{"compound": "dissociative electron capture by gaseous Si(SiCl3)Cl2 to give Si(SiCl3)Cl⁻ and atomic chlorine", "method": "ωB97M-V//ωB97X-D3(BJ)", "remark": "not checked against measurements", "0 K thermochemical limit for the reaction [eV]": 1.10}
{"compound": "gaseous V(NMe2)", "system": "name: (dimethylamido)vanadium", "method": "ωB97X-D3(BJ)", "V–N interatomic distance [Å]": 1.867}
{"compound": "N on O's site in amorphous In-Zn oxide (In:Zn = 1:5)", "system": "at an O site originally bonded to Zn at 1.98 Å, Zn at 2.01 Å, In at 2.16 Å, In at 2.23 Å, Fermi level at the conduction band minimum, against ½N2 and ½O2", "method": "HSE", "remark": "a learned potential made the glass; not checked against measurements, and a related check on crystals missed; a single hole may be bound too weakly; one site in one model", "formation energy of the defect in the 0 charge state [eV]": 4.75}
{"compound": "tetragonal P42/nmc HfO2 with Dy substituting 6.25% of the cation sites and charge-compensating vacancies on 1.56% of the O sites", "system": "zero pressure, one Hf30Dy2O63 SQS", "method": "r²SCAN+rVV10", "mean Dy charge state from Bader partitioning, positive for electron loss [e]": 2.22, "mean Hf charge state from Bader partitioning, positive for electron loss [e]": 2.74, "mean O charge state from Bader partitioning, positive for electron loss [e]": -1.37}